Computed values

r2SCAN run on BaGeWO6 (P312, No. 149) finished: magnetic moment = 0.00 μB per atom